DFT results

Compound; Symmetry; System; Functional; Remark; Result
CoPd2; I4/mmm; -; PBEsol; -; "plasma frequency of the majority-spin carriers 5.1 eV; majority-spin density of states at the Fermi level 0.18 per eV per atom; EPC constant λ (majority spin) 0.10; spin-resolved λtr for the majority channel 0.093; ωp for minority-spin electrons 4.1 eV; minority-spin density of states at the Fermi level 0.79 per eV per atom"
Y2Si2O7; P21/m; electrons; r²SCAN with spin–orbit coupling; -; "absolute Seebeck coefficient S(T = 300 K) at doping level N = 1e+18 cm⁻³ -402 uV/K; absolute Seebeck coefficient S(T = 300 K) at doping level N = 1e+19 cm⁻³ -212 uV/K; absolute Seebeck coefficient S(T = 300 K) at doping level N = 1e+20 cm⁻³ -68 uV/K; absolute Seebeck coefficient S(T = 300 K) at doping level N = 1e+21 cm⁻³ -23 uV/K"
Ag1 La3 S7 Si1; P63, No. 173; -; r2SCAN; -; "highest phonon frequency ω_max 561 cm⁻¹; maximum longitudinal phonon frequency at the Gamma point 561 cm⁻¹; average phonon frequency ⟨ω⟩ 205 cm⁻¹; Debye temperature ΘD based on the mean phonon frequency ⟨ω⟩ 393 K; largest gap in the vibrational density of states (VDOS) 94 cm⁻¹; ZPVE 38.1 meV per atom"
Cu2ZnGeTe4; I-4; -; r²SCAN+rVV10; may be too low, without LO-TO splitting; highest phonon frequency ω_max 223 cm⁻¹